Computed values

Task: estimate the r²SCAN+rVV10 result for R-3c LaAlO3(10-14) on Pnma LaFeO3(100).
Answer: ideal work of separation (W_sep) 3.35 J/m^2, shortest interatomic distance across the interface 1.89 Å and interface dipole potential step ΔV -0.165 eV

Q: What does r²SCAN+rVV10 with HSE06 band edges give for a vertical WSi2N4/MoSi2N4 heterostructure of monolayers?
A: The conduction band lineup (WSi2N4 measured from MoSi2N4) is 0.628 eV.

Q: What does r²SCAN+rVV10 give for I4_1/a ZrGeO4(001) on R-3 BaSnF6(01-12)?
A: The ideal work of separation (W_sep) is 1.07 J/m^2, the shortest interatomic distance across the interface is 2.04 Å and the interface dipole potential step ΔV is 0.104 eV.

Task: estimate the r²SCAN+rVV10 result for Pmmn Ag3Sn(001) on Pm-3m Sc3InN(100).
Answer: ideal work of separation (W_sep) 2.10 J/m^2, shortest interatomic distance across the interface 2.62 Å and contact potential difference 0.996 eV

Q: What does r²SCAN+rVV10 give for I4/mmm Sr3Ti2O7(001) on Fd-3m Si(100), coincidence cell 2?
A: The shortest interatomic distance across the interface is 1.68 Å and the interface dipole potential step ΔV is -3.61 eV.

Task: estimate the r²SCAN+rVV10 with HSE06 band edges result for the F-43m GaSb(110)/P3_221 SiO2(10-10) interface, coincidence cell 3.
Answer: valence band lineup (GaSb measured from SiO2) 4.10 eV and conduction band lineup (GaSb measured from SiO2) -3.15 eV

Task: estimate the r²SCAN+rVV10 with HSE06 band edges result for R-3m Ti5Al2C3(0001) on Fm-3m SrS(100) (remark: this method failed a lab check: a barrier's change between two metals on one substrate).
Answer: Schottky barrier height for electrons 0.0471 eV and Schottky barrier height for holes 3.37 eV

Task: estimate the r2SCAN result for an orthorhombic YFe4Si2(211) slab (Pnnm, No. 58).
Answer: vacuum work function 4.0 eV

Q: What does r²SCAN+rVV10 give for Sn(100)/ζ-Fe2N-type W2C(101)?
A: The separation work is 2.42 J/m^2, the W_adh (upper limit 2 × metal surface energy) is 1.19 J/m^2, the contact angle is 0 degrees and the equilibrium interfacial distance d_0 is 1.92 Å.

Q: What does r2SCAN give for orthorhombic nickel germanide (Pnma, No. 62)?
A: The incompressibility is 149 GPa.

Task: estimate the r²SCAN+rVV10 result for R-3m Ba3P2O8(0001) on P63/mmc WS2(0001).
Answer: ideal work of separation (W_sep) 0.331 J/m^2, shortest interatomic distance across the interface 3.50 Å and interface dipole potential step ΔV -0.530 eV

Task: estimate the r²SCAN+rVV10 result for Im-3m Li(100) on Pm-3n V3Sb(100).
Answer: ideal work of separation (W_sep) 1.75 J/m^2, shortest interatomic distance across the interface 2.69 Å and contact potential difference -0.599 eV